First-principles data

- KNbO3 (space group R-3): DFT-r2SCAN softest optical mode frequency at q = 0 (negative if unstable) 116.8 cm-1, ε_∞ (isotropic average) 3.589, polarization-averaged long-wavelength refractive index 1.894, n_e − n_o -0.322 [experiment: KNbO3 (Amm2): electronic permittivity 4.5 (single crystal, at 1060 nm, square of refractive index at 1.06 um), refractive index 2.21 (single crystal); KNbO3 (orthorhombic, Amm2): size of the birefringence 0.1789 (single crystal, at 532 nm)]
- AlZn2Y4Mg (space group R-3m): PET-OMAD-S (machine-learned potential) softest optical mode frequency at q = 0 (negative if unstable) 76.11 cm-1
- Sn7C (space group Pm): DFT-r2SCAN softest optical mode frequency at q = 0 (negative if unstable) 27.19 cm-1
- BaMgZrSe4 (space group P4/nbm), +2.4% biaxial strain in the (001) plane: DFT-HSE06 softest optical mode frequency at q = 0 (negative if unstable) 36.99 cm-1